Compound, Functional, Remark, Segregation energy from the same defect in bulk TaN (negative if bound) [eV]
diffusion of the pair of substitutional W and a vacancy on Ta sites along the (11-21) twin boundary in WC-type TaN, RPBE, not checked against measurements; not relaxed in its magnetic state, -0.99